Calculated properties

Mo1 Se2 Te2 W1 (P3m1, #156), substitutional S on the Se site (S_Se) (site 1 of 4), 1 in 12 by DFT (r2SCAN) (remark: doubtful: it includes the strain energy of another functional's geometry) → substitution energy -0.35 eV
C2 Si1 W1 (P3m1, #156), substitutional P on the C site (P_C) (next to 4 Si), 1 in 16 by DFT-LDA (remark: doubtful: it includes the strain energy of another functional's geometry) → substitution energy 0.78 eV
Si1 Ti1 (Cmmm, #65), substitutional Ta on the Ti site (Ta_Ti), 1 in 16 by DFT (PBE) (remark: doubtful: it includes the strain energy of another functional's geometry) → substitution energy 0.58 eV
C2 Ge1 Si3 (I-4m2, #119), substitutional Al on the Si site (Al_Si) (next to 4 C), 1 in 15 by DFT (PBE) → substitution energy -1.11 eV
Al2 As7 Ga5 (Cm, #8), substitutional Zn on the Ga site (Zn_Ga) (site 2 of 5), 1 in 15 by PBE+rVV10L (remark: doubtful: it includes the strain energy of another functional's geometry) → substitution energy 0.70 eV
Mg1 S1 Se2 Sn2 (P-3m1, #164), substitutional N on the S site (N_S), 1 in 4 by SevenNet-l3i5 (machine-learned potential) → substitution energy 2.23 eV
Bi1 Ga2 Se4 (P4/nnc, #126), substitutional Al on the Ga site (Al_Ga) (site 1 of 2), 1 in 8 by DFT (r2SCAN) → substitution energy -0.80 eV
rock-salt ZrC (Fm-3m), Bi substituting for Zr, 1 in 16 by PET-OMat-S (machine-learned potential) → substitution energy 7.17 eV
S4 Se3 Te1 Ti4, substitutional P on the Se site (P_Se) in a sheet, 1 in 9 by PET-MAD-S 1.6 (machine-learned potential) → substitution energy 1.62 eV
yuanjiangite (AuSn), substitutional Bi on the Sn site (Bi_Sn), 1 in 16 by TPSS (remark: doubtful: it includes the strain energy of another functional's geometry) → substitution energy 0.35 eV
shandite-type Co3Sn2S2, substitutional Ge on the Sn site (Ge_Sn) (6-fold site), 1 in 8 by MACE-MPA-0 (machine-learned potential) → substitution energy 0.42 eV
Ba2 Cu1 Hg1 S4 (P4/mmm, #123), substitutional As on the S site (As_S) (5-fold site), 1 in 16 by DFT (r2SCAN) → substitution energy 2.23 eV
tetragonal WSi2 (I4/mmm, #139), substitutional Ta on the W site (Ta_W), under -0.5% of biaxial strain in the (001) plane, 1 in 9 by PW91 (remark: doubtful: it includes the strain energy of another functional's geometry) → substitution energy -0.19 eV
GeSi15 (Cm), Al substituting for Si (site 3 of 15), 1 in 45 by WC (remark: doubtful: it includes the strain energy of another functional's geometry) → substitution energy 0.59 eV
Al1 Ba1 Si1 (P-6m2, #187), substitutional Ca on the Ba site (Ca_Ba), 1 in 8 by PET-MAD-S 1.6 (machine-learned potential) → substitution energy 0.36 eV
Ge3 Si5 W4 (Amm2, #38), substitutional As on the Ge site (As_Ge) (site 2 of 3), 1 in 6 by DFT (r2SCAN) → substitution energy 0.44 eV
Co3 F8 Li4 O1 (Cm, #8), substitutional Mn on the Co site (Mn_Co) (site 2 of 3), 1 in 9 by DFT (r2SCAN) → substitution energy -1.16 eV
Ge4 Si1 (I-4m2, #119), substitutional P on the Si site (P_Si), 1 in 6 by DFT-LDA (remark: doubtful: it includes the strain energy of another functional's geometry) → substitution energy 0.63 eV
S1 Se1 Ta4, substitutional Br on the S site (Br_S) in a sheet, 1 in 4 by DFT (PBE) → substitution energy 0.95 eV
Ag2 Bi1 Ca4 Pb1 (R-3m, #166), substitutional Au on the Ag site (Au_Ag), 1 in 8 by PET-MAD-S 1.6 (machine-learned potential) → substitution energy -0.97 eV
Hf1 N2 Zr1 (P-3m1, #164), substitutional Ti on the Hf site (Ti_Hf), 1 in 8 by PET-MAD-S 1.6 (machine-learned potential) → substitution energy 0.30 eV
HfZr3S8 (Pm), Y substituting for Zr (site 1 of 3), 1 in 6 by SCAN (remark: doubtful: it includes the strain energy of another functional's geometry) → substitution energy 0.32 eV
C2 Ta1 V1 (R-3m, #166), substitutional W on the Ta site (W_Ta), 1 in 7 by DFT (r2SCAN) → substitution energy 1.68 eV
Al4 As5 Ga2 P1 (P3m1, #156), substitutional Si on the As site (Si_As) (site 5 of 5), 1 in 15 by DFT-LDA → substitution energy 2.04 eV
Hf3 N7 Zr4 (P-1, #2), substitutional C on the N site (C_N) (next to 6 Zr), 1 in 14 by DFT (r2SCAN) → substitution energy 1.32 eV
Ga2 In2 S1 Se3 (P3m1, #156), substitutional Ge on the Ga site (Ge_Ga) (site 2 of 2), 1 in 8 by PBE+D3 (remark: doubtful: it includes the strain energy of another functional's geometry) → substitution energy 1.34 eV
Mo1 Re1 S2 Te2 (Imm2, #44), substitutional W on the Mo site (W_Mo), 1 in 4 by RPBE (remark: doubtful: it includes the strain energy of another functional's geometry) → substitution energy 0.47 eV
Ga4 O8 Sn1 (C2/m, #12), substitutional Pb on the Ga site (Pb_Ga) (4-fold site), 1 in 8 by r²SCAN+rVV10 (remark: doubtful: it includes the strain energy of another functional's geometry) → substitution energy 4.36 eV
TiNb2TaC4 (P2/m), Hf substituting for Ta, 1 in 4 by r²SCAN+D3(BJ)+SOC (remark: doubtful: it includes the strain energy of another functional's geometry) → substitution energy -0.64 eV
As2 Mg2 Sr1 (P-3m1, #164), substitutional Li on the Mg site (Li_Mg), under -3% of biaxial strain in the (0001) plane (on the ordered crystal's own axes), 1 in 12 by DFT (PBE) (remark: doubtful) → substitution energy 0.68 eV
HgTe (F-43m), Se substituting for Te, 1 in 16 by PET-MAD-S 1.6 (machine-learned potential) → substitution energy -0.04 eV
MnTaSe2Te2 (P-6m2), Pb substituting for Mn, 1 in 4 by DFT (PBE) (remark: not the ground state; doubtful: it includes the strain energy of another functional's geometry) → substitution energy 1.88 eV